First-principles data

r2SCAN run on LaRh2B2N in I4/mmm, (100) surface, 9.7 Å film finished: density of states within about 0.2 eV of the Fermi energy = 0.259 states/eV per atom
PBEsol run on RhAg8 (100) in I4/mmm, 8.5 Å slab finished: specific surface energy = 1.24 J/m^2
HSE06 run on SrAgCu, (11-20) film, about 11 Å thick, with Cd for the outermost Ag finished: work function = 3.34 eV
MACE-MPA-0 (machine-learned potential) run on Ta5Si3 in Fmmm, Cu on the Si site (Cu_{Si}) (10-fold site), site fraction 1/12 finished: substitution energy E_sub = 1.62 eV
MGGAC run on BaTeO4 (001) in P21/c, 20.3 Å slab finished: CBM depth below vacuum = 2.17 eV
PBEsol run on Sc3Ru2IrAl3 (10-10) in P-62m, 11.7 Å slab finished: density of states within about 0.2 eV of the Fermi energy = 0.427 states/eV per atom
HSE06 run on Ba2Cd2As3 in C2/m, neutral vacancy on the As sublattice (V_{As}) (8-fold site), 42-atom supercell finished: calculated largest energy gap near the Fermi level = 0.566 eV, calculated HOMO-LUMO gap = 0.000 eV
HSE06+D3(BJ) run on PdNb2Te6 in C2/m, freestanding sheet, thickness 1 layer finished: calculated band gap Eg = 0.00 eV
rev-vdW-DF2 run on Ge8S3Se4Te in Cm, neutral S vacancy (site 1 of 3), 48-atom cell, from the pure elements (remark: doubtful: it includes the strain energy of another functional's geometry) finished: defect formation enthalpy ΔHf = 2.33 eV
PET-OMat-S (machine-learned potential) run on Ca4FeMnNiC5 in Cm finished: bulk modulus = 73 GPa
r2SCAN run on Hg2Zn3Cd5S4Se6 in Cm finished: V/N = 25.7 A^3/atom
rVV10 run on InBi2Te4 in R-3m, sheet, 1 layer finished: formation energy per atom = -0.16 eV/atom
TASK run on PdS (101) in P42/mmc, 9.1 Å slab finished: VBM depth below vacuum = 5.50 eV
PET-MAD-S 1.6 (machine-learned potential) run on HfTiN2 in P-3m1 finished: G_Hill = 142.3 GPa, VRH Young's modulus = 356.8 GPa, C11 = 416.4 GPa, C12 = 132.1 GPa, C13 = 173.5 GPa, C33 = 385.0 GPa
r2SCAN run on TaNb2C3 (100) in P4/nmm, 4.7 Å slab finished: average nearest-neighbor distance = 2.172 Å, slab thickness between the outermost nuclei = 3.178 Å, shortest interatomic distance = 2.115 Å
HSE06 run on Sc4Ir2Si in R-3m, (11-20) surface, 11.3 Å film finished: density of states within about 0.2 eV of the Fermi energy = 0.459 states/eV per atom